[r2SCAN] Mo3ZrNb2N6 [P3m1]: mean density of states in a window of roughly ±0.4 eV centred on EF = 0.534 states/eV per atom
[rev-vdW-DF2] InB3N4 [C2/m]: mean density of states in a window of roughly ±0.4 eV centred on EF = 0.145 states/eV per atom
[LDA] WMoAl10 [P312], -0.75% uniaxial strain along [1-100]: mean density of states in a window of roughly ±0.4 eV centred on EF = 0.180 states/eV per atom, E(ε) − E(0) = 0.651 meV atom⁻¹, tension-positive uniaxial stress = -1.856 GPa
[RPBE] Si2CGe [P3m1], +3% biaxial strain in the (0001) plane: mean density of states in a window of roughly ±0.4 eV centred on EF = 0.146 states/eV per atom
[LDA (VWN)] Ti5Ga4 [P6_3/mcm], +3% uniaxial strain along [0001], other dimensions held: mean density of states in a window of roughly ±0.4 eV centred on EF = 1.130 states/eV per atom
[LDA] SrMg4Al [P-6m2] (remark: doubtful): mean density of states in a window of roughly ±0.4 eV centred on EF = 0.428 states/eV per atom
[PW91] Cu2NiO4 [Imma], -1% biaxial strain in the (001) plane: mean density of states in a window of roughly ±0.4 eV centred on EF = 0.684 states/eV per atom, E(ε) − E(0) = 0.476 meV atom⁻¹, ⟨σ∥⟩ (tension positive) = -1.427 GPa
[r2SCAN] Hf2VC3 [P21/m]: mean density of states in a window of roughly ±0.4 eV centred on EF = 0.309 states/eV per atom, relative energy vs. P2/m ordering = -32.59 meV atom⁻¹
[optB88-vdW] MnNi [Amm2], +1% uniaxial strain along [010] (remark: doubtful: the average over energy may be far from the value at the Fermi level itself, and can even change the other way): mean density of states in a window of roughly ±0.4 eV centred on EF = 1.278 states/eV per atom
[LDA] TaMoSe4 [P-3m1], +1.5% biaxial strain in the (0001) plane (remark: doubtful): mean density of states in a window of roughly ±0.4 eV centred on EF = 0.356 states/eV per atom
[PBE] InAuO [Cmme]: mean density of states in a window of roughly ±0.4 eV centred on EF = 0.115 states/eV per atom
[LDA] Zr2Fe3Ge [P6_3/mmc]: mean density of states in a window of roughly ±0.4 eV centred on EF = 0.829 states/eV per atom, electron spin polarization in an energy window around EF = -16.49 %, largest single-site spin moment (m_max) = 1.315 μB
[PBEsol] Ag2Nb3S6Te [Amm2], -1.5% biaxial strain in the (001) plane: mean density of states in a window of roughly ±0.4 eV centred on EF = 0.382 states/eV per atom, E(ε) − E(0) = 6.647 meV atom⁻¹, ⟨σ∥⟩ (tension positive) = -3.652 GPa
[AM05] MoTi2C2Si [P-6m2] (remark: doubtful: the average over energy may be far from the value at the Fermi level itself, and can even change the other way): mean density of states in a window of roughly ±0.4 eV centred on EF = 0.426 states/eV per atom
[r2SCAN+rVV10] Co3NiSi8 [C2/m], -1.2% uniaxial strain along [001]: mean density of states in a window of roughly ±0.4 eV centred on EF = 0.246 states/eV per atom, E(ε) − E(0) = 1.252 meV atom⁻¹, tension-positive uniaxial stress = -2.743 GPa
[PBE] WMo3N4 [P3m1], P3m1 order with 6% unlike pairs: mean density of states in a window of roughly ±0.4 eV centred on EF = 0.378 states/eV per atom
[vdW-DF2] LaFe4P12 [Im-3], -0.5% biaxial strain in the (001) plane (remark: doubtful): mean density of states in a window of roughly ±0.4 eV centred on EF = 0.291 states/eV per atom
[PBE] HfV2C3 [C2/m]: mean density of states in a window of roughly ±0.4 eV centred on EF = 0.469 states/eV per atom
[LDA (VWN)] NbMoS4 [P-3m1] (remark: doubtful: the average over energy may be far from the value at the Fermi level itself, and can even change the other way): mean density of states in a window of roughly ±0.4 eV centred on EF = 0.354 states/eV per atom
[AM05] vanadium(IV) sulfide [Pbcn]: mean density of states in a window of roughly ±0.4 eV centred on EF = 0.632 states/eV per atom
[PBEsol] Ni3HgO4 [Pm-3n]: mean density of states in a window of roughly ±0.4 eV centred on EF = 0.567 states/eV per atom
[LDA] Pb5Ge7 [C2]: mean density of states in a window of roughly ±0.4 eV centred on EF = 0.452 states/eV per atom
[PBEsol] MnFeNi2 [Pmmm], +2% biaxial strain in the (001) plane: mean density of states in a window of roughly ±0.4 eV centred on EF = 0.960 states/eV per atom, largest single-site spin moment (m_max) = 2.843 μB, E(ε) − E(0) = 10.90 meV atom⁻¹, ⟨σ∥⟩ (tension positive) = 8.078 GPa
[PBE+D3(BJ)] copper(I) gallium oxide [P3m1], +1% biaxial strain in the (0001) plane, other dimensions held: mean density of states in a window of roughly ±0.4 eV centred on EF = 0.399 states/eV per atom, electron spin polarization in an energy window around EF = -19.06 %, largest single-site spin moment (m_max) = 0.278 μB